First-principles data

DFT-PBEsol run on MoTiSiGe₃ [C2], (010) in-plane biaxial strain of -2.25%, no out-of-plane cell relaxation finished: D(E) averaged from about 0.2 eV below to about 0.2 eV above E_F = 0.437 states/eV per atom, strain energy = 21.69 meV/atom, average in-plane stress (tensile positive) = -11.17 GPa
DFT-PBEsol run on ScAsS₂ [P1] (remark: doubtful) finished: orientationally averaged electronic relative permittivity ε_r,∞ = 9.238, n_avg (long-wavelength limit, mean over directions) = 3.039
hybrid DFT (HSE06) run on ScGaAl₂N₄ [Pmm2], (001) in-plane biaxial strain of +4.5%, no out-of-plane cell relaxation finished: calculated electronic band gap = 3.8 eV
DFT (LDA) run on V₄NiGaC₂ [P-6m2] finished: V/N = 11 Å³ per atom
r2SCAN+SOC run on VWSb₄ [Cm] finished: D(E) averaged from about 0.2 eV below to about 0.2 eV above E_F = 0.469 states/eV per atom
DFT (r2SCAN) run on NiAl₂ [Immm] finished: D(E) averaged from about 0.2 eV below to about 0.2 eV above E_F = 0.263 states/eV per atom, Fermi-surface average of v_F = 7.608 10⁵ m/s
vdW-DF2 run on CaRhPtO₆ [P312] finished: V/N = 14 Å³ per atom
MACE-MPA-0 (machine-learned potential) run on ordered In₀.₆Al₀.₄As [R3m], uniaxially strained by +4.5% along [0001] finished: V/N = 28 Å³ per atom
PET-MAD-S 1.6 (machine-learned potential) run on GaAl2As3 [I-4m2], -2% uniaxial strain along [001] finished: V/N = 23 Å³ per atom
DFT (r2SCAN) run on In₂SnPb [F222] finished: calculated electronic band gap = 0.0 eV
DFT-PBEsol run on TeSe [C2] finished: V/N = 28 Å³ per atom
PET-OMAD-S (machine-learned potential) run on Ga3AlBAs5 [Imm2] finished: bulk modulus K = 74 GPa
PBEsol+DMFT run on MgTiZnPt [F-43m] finished: highest long-lived on-site d-electron moment in the paramagnetic (PM) phase = 0.139 μ_B, largest instantaneous d-shell magnetic moment = 1.711 μ_B, quasiparticle mass enhancement = 1.170
DFT-PBEsol run on FrRb₂TaO₄ [I-42m], under biaxial strain of +1% in the (001) plane finished: orientationally averaged electronic relative permittivity ε_r,∞ = 2.905, n_avg (long-wavelength limit, mean over directions) = 1.704, birefringence n_∥ − n_⊥ relative to the optic axis = 0.001
DFT (LDA) run on Li₂Ca₂PAs [P-6m2] finished: V/N = 19 Å³ per atom
DFT (r2SCAN) run on NaCaLaBr₆ [P3], (11-20) in-plane biaxial strain of -2.25%, no out-of-plane cell relaxation finished: average nearest-neighbour interatomic distance = 3.001 Å, smallest first-neighbour distance of calcium = 3.053 Å, longest Ca–X distance (X = first-shell neighbor) = 3.201 Å